Pd$_2$Cr$_3$ (1 1 0) (space group I4/mmm, No. 139), t$_{film}$ = 7.8 Å
functional: DFT-HSE06
remark: doubtful: it includes the strain energy of another functional's geometry
surface energy γ: 1.95 J m⁻²

Zr$_3$MgN$_4$ (1 0 0) (space group I4/mmm, No. 139), t$_{film}$ = 11.3 Å
functional: vdW-DF3-opt1
remark: doubtful: it includes the strain energy of another functional's geometry
surface energy γ: 1.69 J m⁻²

SrGeSe$_3$ (0 0 1) (space group C2/m, No. 12), t$_{film}$ = 9.4 Å
functional: DFT-PBEsol
surface energy γ: 0.20 J m⁻²

V2Ru3Ge2 (space group R3m), (11-20) surface, 6.2 Å film
functional: DFT-HSE06
remark: doubtful: it includes the strain energy of another functional's geometry
surface energy γ: 2.46 J m⁻²

NbNiCuAl (space group F-43m), (110) surface, 4.2 Å film
functional: DFT-HSE06
remark: doubtful: it includes the strain energy of another functional's geometry
surface energy γ: 1.91 J m⁻²

CuNiSr$_2$ (10$\bar{1}$0) (space group P6$_3$/mmc, No. 194), t$_{film}$ = 10.8 Å
functional: DFT-r2SCAN
surface energy γ: 0.80 J m⁻²

Pb$_4$MgSe$_5$ (1 0 0) (space group C2/m, No. 12), t$_{film}$ = 6.1 Å
functional: HISS+SOC
remark: doubtful: it includes the strain energy of another functional's geometry
surface energy γ: 0.30 J m⁻²

HfZrMoIr (space group F-43m), (110) surface, 4.6 Å film
functional: r2SCAN+SOC
remark: doubtful: it includes the strain energy of another functional's geometry
surface energy γ: 2.25 J m⁻²